Simulation summary

DFT-r2SCAN gives Li₄RhH₄ in I4/m a mass per unit volume of 2.81 g/cm^3, a formation energy ΔE_cp relative to the most competing phases of -16 meV/atom, a crystal binding energy relative to isolated atoms of 2.80 eV per atom and a total DOS at the Fermi energy of 0.12 per eV per atom. In experiments on it, the density is 2.707 g/cm³ (tetragonal, single crystal, single-crystal X-ray diffraction).
r2SCAN+rVV10 predicts that LiBe₂InTe₄ in I4̄ has a mass per unit volume of 5.04 g/cm^3, a formation energy ΔE_cp relative to the most competing phases of 24 meV/atom and a crystal binding energy relative to isolated atoms of 3.34 eV per atom.
DFT-r2SCAN predicts that CsBaHf₄Sb₄N₂ in P4/mmm has a mass per unit volume of 7.76 g/cm^3, a formation energy ΔE_cp relative to the most competing phases of 45 meV/atom, a crystal binding energy relative to isolated atoms of 5.10 eV per atom and a total DOS at the Fermi energy of 0.23 per eV per atom.
r2SCAN+D4 gives YCI in C2/m a mass per unit volume of 5.07 g/cm^3, a formation energy ΔE_cp relative to the most competing phases of -13 meV/atom and a total DOS at the Fermi energy of 0.34 per eV per atom.